When a substitutional tantalum impurity at the zirconium site (TaZr) in ordered Zr0.5Ti0.5Se2 in P2/m, no. 10 (on 1 of 4 sublattice sites) is calculated with rVV10, the substitution energy is 1.7 eV.
When In substituting for Hg in Ag2HgGeS3Se in Cm (1 in 4) is calculated with DFT-PBEsol (remark: doubtful), the substitution energy is -0.4 eV.
We ran DFT-HSE06 on a substitutional sulfur impurity at the arsenic site (SAs) in chalcopyrite CdSiAs2 (on 1 of 16 sublattice sites) (remark: doubtful: it includes the strain energy of another functional's geometry) and found that its substitution energy is 0.7 eV.
We ran DFT-PBEsol on a substitutional gallium impurity at the gold site (GaAu) (next to 4 Ag and 8 Au) in Ag4Au5 in I4/mmm, no. 139 (on 1 of 15 sublattice sites) (remark: doubtful) and found that its substitution energy is -0.2 eV.
When a substitutional magnesium impurity at the gallium site (MgGa) in Ga2InAs2Sb in I-4m2, no. 119 (on 1 of 10 sublattice sites) is calculated with PET-OMat-S+D3(BJ) (machine-learned potential), the substitution energy is 0.0 eV.
We ran DFT-PBEsol on a substitutional sodium impurity at the magnesium site (NaMg) in wolframite-type WMgO4 (on 1 of 4 sublattice sites) and found that its substitution energy is 4.4 eV.
When a substitutional titanium impurity at the arsenic site (TiAs) in Ag3AsO4 in P-43n, no. 218 (on 1 of 4 sublattice sites) is calculated with DFT-HSE06, the substitution energy is -2.8 eV.
We ran DFT-HSE06 on a substitutional germanium impurity at the phosphorus site (GeP) in ordered AlP0.2Sb0.8 in Cm, no. 8 (on 1 of 5 sublattice sites) (remark: doubtful: it includes the strain energy of another functional's geometry) and found that its substitution energy is 1.9 eV.
We ran DFT-PBEsol on a substitutional phosphorus impurity at the sulfur site (PS) (site 2 of 6) in a sheet of MoW4S6Te4 (on 1 of 18 sublattice sites) and found that its substitution energy is 1.9 eV.
When a substitutional platinum impurity at the aluminum site (PtAl) (next to 1 C and 3 N) in Al6C3N2 in R-3m, no. 166 (on 1 of 24 sublattice sites) is calculated with SCAN+rVV10 (remark: doubtful: it includes the strain energy of another functional's geometry), the substitution energy is 5.9 eV.
When a substitutional tin impurity at the silicon site (SnSi) (6-fold site) in Ni6ZrSi4 in P-6m2, no. 187 (on 1 of 12 sublattice sites) is calculated with r²SCAN+SOC (remark: doubtful: it includes the strain energy of another functional's geometry), the substitution energy is 1.8 eV.
We ran DFT-HSE06 on a substitutional tin impurity at the indium site (SnIn) in In2AuSc3 in P4/mmm, no. 123 (on 1 of 8 sublattice sites) (remark: doubtful: it includes the strain energy of another functional's geometry) and found that its substitution energy is -0.2 eV.
We ran optB88-vdW on a substitutional molybdenum impurity at the palladium site (MoPd) in L12 SnPd3 (on 1 of 24 sublattice sites) (remark: doubtful: it includes the strain energy of another functional's geometry) and found that its substitution energy is 2.1 eV.
When a substitutional hafnium impurity at the platinum site (HfPt) in damiaoite (In2Pt) (on 1 of 8 sublattice sites) is calculated with DFT-HSE06, the substitution energy is 3.7 eV.
When a substitutional phosphorus impurity at the nitrogen site (PN) (next to 3 Hf and 3 Zr) in ZrHf3C3N in Cm, no. 8 (on 1 of 6 sublattice sites) is calculated with DFT-HSE06, the substitution energy is 2.4 eV.
When a substitutional cadmium impurity at the cobalt site (CdCo) (site 1 of 2) in NiCo2FeSe6 in R3, no. 146 (on 1 of 6 sublattice sites) is calculated with DFT (LDA) (remark: doubtful: it includes the strain energy of another functional's geometry), the substitution energy is 1.2 eV.
When a substitutional aluminum impurity at the chromium site (AlCr) in CrCoMgS4 in Imma, no. 74 (on 1 of 4 sublattice sites) is calculated with SevenNet-l3i5 (machine-learned potential), the substitution energy is -0.7 eV.
We ran DFT-HSE06 on a substitutional phosphorus impurity at the nitrogen site (PN) (next to 4 Ti and 2 W) in W2Ti2N3 in I4/mmm, no. 139 (on 1 of 15 sublattice sites) and found that its substitution energy is 4.3 eV.
We ran PET-OMAD-S (machine-learned potential) on Zr substituting for Hf (site 3 of 3) in Hf5TiC6 in P4/mmm (1 in 20) and found that its substitution energy is 0.2 eV.
We ran r²SCAN-L on a substitutional antimony impurity at the silicon site (SbSi) (5-fold site) in Al4Ba2Si3Ge in C222, no. 21 (on 1 of 9 sublattice sites) (remark: doubtful: it includes the strain energy of another functional's geometry) and found that its substitution energy is -0.1 eV.
When O substituting for B in Pt3B in P6322 (1 in 6) is calculated with rSCAN (remark: doubtful: it includes the strain energy of another functional's geometry), the substitution energy is 2.4 eV.
We ran DFT-HSE06 on a substitutional phosphorus impurity at the sulfur site (PS) in ordered GeS0.25Se0.75 in P21, no. 4 (on 1 of 4 sublattice sites) (remark: doubtful: it includes the strain energy of another functional's geometry) and found that its substitution energy is 1.6 eV.
When a substitutional palladium impurity at the gold site (PdAu) in Au2Mg2Ca in P2/m, no. 10 (on 1 of 12 sublattice sites) is calculated with DFT-r2SCAN, the substitution energy is 0.0 eV.
When a substitutional chlorine impurity at the carbon site (ClC) in GaTa2C MAX phase in P63/mmc, no. 194 (on 1 of 8 sublattice sites) is calculated with DFT-HSE06, the substitution energy is 5.5 eV.
We ran WC on a substitutional lutetium impurity at the gold site (LuAu) (next to 10 Au and 2 Sn) in SnAu5 in R32, no. 155 (on 1 of 20 sublattice sites) (remark: doubtful: it includes the strain energy of another functional's geometry) and found that its substitution energy is -2.1 eV.
We ran DFT-r2SCAN on a substitutional vanadium impurity at the manganese site in Mn4YLaSi4 in P4/mmm, no. 123 (on 1 of 12 sublattice sites) (remark: doubtful: the cells may be in different spin or electronic states, so their differences needn't come from the stated change) and found that its substitution energy is -0.7 eV.
We ran PET-OMat-S (machine-learned potential) on a substitutional vanadium impurity at the cobalt site in χ-Co3W (on 1 of 18 sublattice sites) and found that its substitution energy is 0.6 eV.
We ran PET-OMat-S (machine-learned potential) on Bi substituting for Te in stannite Cu2CdSiTe4 in I-42m (1 in 16) and found that its substitution energy is 1.2 eV.
We ran DFT-r2SCAN on a substitutional lanthanum impurity at the yttrium site (LaY) (next to 3 Ca, 12 Mg and 1 Y) in Y3Mg8Ca in P3m1, no. 156 (on 1 of 9 sublattice sites) and found that its substitution energy is -0.1 eV.
We ran vdW-DF-cx on Ca substituting for Ir in IrO2 in P42/mnm (1 in 8) (remark: doubtful: it includes the strain energy of another functional's geometry) and found that its substitution energy is -3.4 eV.
When a substitutional gallium impurity at the zinc site (GaZn) in Zn2Ca3As4 in C2/m, no. 12 (on 1 of 8 sublattice sites) is calculated with PET-OMat-S (machine-learned potential), the substitution energy is 0.2 eV.
We ran MACE-MPA-0 (machine-learned potential) on a substitutional chlorine impurity at the tellurium site (ClTe) (next to 2 Cd and 2 Zn) in ordered Cd0.25Zn0.75Te in P-4m2, no. 115 (on 1 of 16 sublattice sites) and found that its substitution energy is -0.4 eV.